{"formula": "Σ = 9 (221) coincidence site lattice boundary in pure rhodium", "xc": "LDA (SIESTA, unrelaxed, basis: double-ζ polarised)", "RA [fΩ m²]": 0.3933}
{"formula": "In-doped a-Ti0.50Si0.50/Si contact (sample 24, dopant on Si site 2 in plane 3, with 4 Si neighbors)", "xc": "PET-MAD (a learned potential, unrelaxed)", "dopant segregation energy referenced to the bulk [eV]": -0.0508}
{"formula": "antimony dopant replacing germanium at site 3 of atomic plane 4 (coordinated by 1 Ge and 3 Si) at the interface between Si0.5Ge0.5 and amorphous Ti0.50(Si,Ge)0.50, sample 4", "xc": "a tunnelling model on HSE06 (our DFT code, unrelaxed)", "log10(ρc [Ω·cm²])": -9.40}
{"formula": "oxygen on the (111) face of palladium", "xc": "HSE06 (our DFT code)", "O chemisorption energy at 1/4 ML [eV]": -1.15, "energy of adsorption of additional oxygen from 1/4 up to 1/2 monolayer coverage [eV]": -0.562, "E_ads(O) from 1/2 to 1 ML [eV]": 1.06, "Φ(1/4 ML) − Φ(clean) [eV]": 0.62}
{"formula": "Si(111)/SiO2 interface model A with As hopping via Si³⁺-O-Si³⁺ (site 14, θ(Si-O-Si) = 136°)", "xc": "PET-MAD (a learned potential)", "formation energy with respect to the atom in crystalline silicon [eV]": 4.22, "Em [eV]": 0.346}
{"formula": "K hopping along Si³⁺-O-Si⁴⁺ at a Si(111)/SiO2 interface, model A (across 8: Si-O-Si 133°) at -2.4% strain with charge +1", "xc": "PET-MAD (a learned potential)", "formation energy referenced to the atom in crystalline Si and the host in the same charge state [eV]": -4.59, "Em [eV]": 0.0819}
{"formula": "Se for Ge in plane 2 (site 2, with 1 Ge and 3 Si as neighbours) at a contact of amorphous Ti0.50(Si,Ge)0.50 on Si0.5Ge0.5, sample 10", "xc": "r2SCAN (VASP, relaxed)", "dopant segregation energy referenced to the bulk [eV]": -1.91, "electron injection barrier shift [eV]": -0.325, "dopant-induced volume change ΔV [Å³]": 7.80}
{"formula": "substitutional S on Si site 7, coordinated by 7 Ti, 2 Ge and 1 Si, in the amorphous layer at the Ti0.50(Si,Ge)0.50/Si0.5Ge0.5 interface (wide sample 3)", "xc": "HSE06 + spin-orbit coupling", "dopant segregation energy referenced to the bulk [eV]": -3.10, "electron injection barrier shift [eV]": -0.00316}
{"formula": "oxygen on a monolayer of Li on Ag on Mg(0001) at -4.9% strain", "xc": "PET-MAD (a learned potential)", "O chemisorption energy at 1/4 ML [eV]": -4.86, "energy of adsorption of additional oxygen from 1/4 up to 1/2 monolayer coverage [eV]": -4.26, "E_ads(O) from 1/2 to 1 ML [eV]": -2.44, "vertical vibrational frequency of oxygen at a coverage of 1/4 monolayer [cm^-1]": 203}
{"formula": "Na hopping along O-Bi(for Si⁴⁺)-NH(for O) in amorphous SiO2, model D (around 16: Si-O-Si 115° and 123°)", "xc": "PET-MAD (a learned potential)", "formation energy with respect to the atom in crystalline silicon [eV]": -5.37, "E_final − E_initial for the jump [eV]": 1.05}
{"formula": "O hopping along O-Ge(for Si⁴⁺)-CH2(for O) in amorphous SiO2 with an oxygen vacancy (around 125: Si-O-Si 158° and 127°) at -1.0% strain", "xc": "HSE06 (CP2K, on relaxed structures, test path: True)", "E_final − E_initial for the jump [eV]": -2.99, "Em [eV]": 1.02}
{"formula": "Rh Σ3(112) GB + B (interstitial, site 1)", "xc": "r²SCAN", "grain boundary segregation energy per defect [eV]": -0.892, "grain-boundary energy γGB [J/m^2]": 0.137, "excess free volume [Å]": 0.425}
{"formula": "substitutional Sb on Si site 3 (4 Co and 2 Si neighbors) in layer 1 of the a-Co0.50Si0.50/Si interface (sample 2)", "xc": "r²SCAN", "dopant-induced volume change ΔV [Å³]": 9.54, "residual ΔE after dopant removal [eV]": 0.00026, "residual volume change after dopant removal (absolute value) [Å³]": 0.0085}
{"formula": "a-Ti0.50(Si,Ge)0.50/Si0.5Ge0.5 interface with As replacing Ge at site 8 of the amorphous film (6 Ti and 1 Ge neighbours, sample 9)", "xc": "a tunnelling model on r2SCAN (VASP, relaxed)", "log10(ρc [Ω·cm²])": -9.13}
{"formula": "silicon jump along the CH2-Si⁴⁺-O linkage in model A of the interface between (001) silicon and SiO2 (CH2 in place of one oxygen atom, around site 19, Si-O-Si bond angles of 144° and 155°)", "xc": "HSE06", "formation energy with respect to the atom in crystalline silicon [eV]": 3.37, "E_final − E_initial for the jump [eV]": 0.760}
{"formula": "Sb jump along Si(0)-Si(2+)-O in model A of the SiO2/Si(001) interface (entry 34, with Si-Si bond length 2.38 Å and Si-O-Si bond angle 142°)", "xc": "HSE06 (CP2K, on a learned potential's structure)", "E_final − E_initial for the jump [eV]": -0.348, "Em [eV]": 0.697}